Calculated properties

Task: estimate the LDA result for a S_N center (next to 6 Al) in ordered Al0.75Ga0.25N [Pm-3m] (site fraction 1/16) (remark: doubtful).
Answer: total magnetic moment per cell 0.005 Bohr magnetons and largest atomic spin magnetic moment 0.000 Bohr magnetons